hafnium carbide (space group Fm-3m, no. 225), under uniaxial tension along [100], all other stress components relaxed; r2SCAN (remark: past the first instability in r2SCAN); interatomic distance of the most elongated Hf-C neighbor pair at 10% strain in tension 2.552 Å; interatomic distance of the most elongated Hf-C neighbor pair at 12.5% strain in tension 2.610 Å; interatomic distance of the most elongated Hf-C neighbor pair at 15% strain in tension 2.668 Å; interatomic distance of the most elongated Hf-C neighbor pair at 17.5% strain in tension 2.726 Å; interatomic distance of the most elongated Hf-C neighbor pair at 20% strain in tension 2.784 Å; interatomic distance of the most elongated Hf-C neighbor pair at 22.5% strain in tension 2.842 Å